Calculated properties

crystal, space group, case, functional, remark, result
"InGaZnO4 (amorphous, low density, 5.24 g/cm³)", -, "O atom (bonded to 2 In and 1 Ga; 2.86 Å from the defect) at an O vacancy (charge 0; the missing O was bonded to 2 Ga and 1 Zn; nearest metals Zn at 1.5 Å, Ga at 1.5 Å, Ga at 2.6 Å, In at 3.3 Å and In at 3.8 Å)", LAK on r²SCAN geometries, "such values missed their lab check; a learned potential made the glass; includes a lasting rearrangement of the glass; the sign means little, as η is near 1", oxygen-17 quadrupolar coupling C_Q 2.65 MHz
amorphous 2:1:2 indium-gallium-zinc oxide, -, "Zn atom (bonded to 4 O; to 5 O without the defect; 2.94 Å from the defect) at interstitial H (charge -1; as H on metal; nearest metals Ga at 1.6 Å, Ga at 2.1 Å, Zn at 2.9 Å, Ga at 3.2 Å and Ga at 3.2 Å)", DFT (r2SCAN), "not checked against measurements; a learned potential made the glass; usually not the lowest form at this charge; without the cell's charged background, about 0.2 eV higher per unit of positive charge; with the core hole its sign may differ", initial-state Zn 1s core-level binding energy shift relative to the Zn average in the defect-free film -0.33 eV; change in the atom's initial-state Zn 1s binding energy on introducing the defect -0.03 eV
bare Mo(110) surface, -, "reaction [C6H5N]H* + Mo(NMe2)4 → [C6H5N]Mo(NMe2)3* + HNMe2 (Mo(NMe2)4 = tetrakis(dimethylamido)molybdenum) at a full inhibitor layer of aniline (bound by aniline → C6H6N* + ½ H2; 2.6 per nm²), 1.54 nm² cell, gas at 10 Pa", transition-state theory on rev-vdW-DF2//r²SCAN+rVV10, not checked against measurements; with estimated vibrations, "log10 of the net turnover frequency in s⁻¹ at 150 °C, neglecting competing reactions -18.3; log10 of the net turnover frequency in s⁻¹ at 250 °C, neglecting competing reactions -15.8; log10 of the net turnover frequency in s⁻¹ at 350 °C, neglecting competing reactions -14.1"
gas-phase dissociation GeMeCl → GeMe + Cl, -, -, CCSD(T)//ωB97X-D3(BJ), not checked against measurements, bond dissociation energy at 0 K 4.13 eV
zb-AlN:In with In on 41.7% of cation sites, -, "stress-free, one quasi-random Al28In20N48 cell", r²SCAN+rVV10, not checked against measurements, energy above the wurtzite phase 7.6 meV per formula unit
reaction Mo((CH3)3CN)2(N(CH3)2)(NH2)* → Mo((CH3)3CN)2(N(CH3)2)(NH)* + H* on Mo/N-terminated β-Mo2N(001), -, -, harmonic transition-state theory on RPBE//rev-vdW-DF2, the program warned about an electronic state, "log10 of the forward rate constant in s⁻¹ at 200 °C -0.9; log10 of the forward rate constant in s⁻¹ at 300 °C 1.6; log10 of the forward rate constant in s⁻¹ at 400 °C 3.3; common logarithm of the rate constant of the back reaction in s⁻¹ per site, at 300 °C and unit coverages 2.6"
"breaking of the Ta-O bond in a cluster model of Ta2O5, TaO(OH)2-OTaO(OH)2, by HF with H3O⁺ participation in the aqueous phase", -, "3 further explicit waters, etchant at 1 mol/L, its parts already together, a path on which the metal first binds the new group", LC-ωPBE-D3(BJ)/SMD//B3LYP-D4, "this method missed its lab check; the metal has fewer neighbors than in many solids, so may react far more easily than its film; the metal may hold too few waters; ωB97M-V's barriers on metals are below measured ones; forms with a further bridge, which can be much lower, were left out", ΔG‡ at 25 °C (maximum rise in G from the reactants or any prior minimum) 72.5 kJ/mol; decadic logarithm of the Eyring–Polanyi rate per bond in s⁻¹ at 25 °C with the pre-formed etchant complex at 1 mol dm⁻³ 0.1
ordered Hf0.5Zr0.5O2, Pc, "Mn dopant on a Hf site (Mn_Hf), net spin 2 μB at charge +1 and 3 μB at charge 0", HISS, "the spin is unsure; may be a broken-symmetry spin state; the host also self-traps holes; such barriers missed their lab check, and real ones can be far lower", "non-radiative hole-capture barrier by Marcus theory, starting from charge state 0 0.00 eV"
α-cristobalite SiO2(101) slab with 4.9 single Si–OH groups per square nanometer of surface, -, "reaction O-H* + BMe3 → O-BMe2* + CH4 (first ligand exchange), 1.63 nm² cell", rev-vdW-DF2//r²SCAN+rVV10, r2SCAN+rVV10 missed its lab check on barriers, "forward barrier from the adsorbed state 0.88 eV; barrier height measured from the separated reactants 0.52 eV; reverse barrier height measured from the adsorbed product state 2.13 eV; overall Ea (max. rise from any state to a later state, incl. desorption) 0.88 eV"
PdSn3Sr, I4mm, r2SCAN structure, DFT (PBEsol), -, average Fermi velocity 8.00 ×10⁵ m/s
isolated neutral Li–Se atom pair, -, "lowest electronic state found, relative to the separate atoms", scalar-relativistic LDA, not checked against measurements, interatomic potential at 0.35 Å 600.3 eV; interatomic potential at 0.4 Å 440.0 eV; interatomic potential at 0.45 Å 328.3 eV; interatomic potential at 0.5 Å 246.3 eV; interatomic potential at 0.6 Å 140.5 eV; interatomic potential at 0.7 Å 82.85 eV
"h-BN monolayer, free-standing, with a 21.8° tilt grain boundary of 5- and 7-membered rings with like-atom B-B bonds, and one Sc atom", -, -, RPBE on r²SCAN+rVV10 geometries, not checked against measurements; assumes that the spin changes freely, "ΔE‡ for downward passage through the sheet, relative to the landing site on the upper face 2.61 eV; energy barrier for penetration through the sheet from below, measured from the landing site 3.03 eV"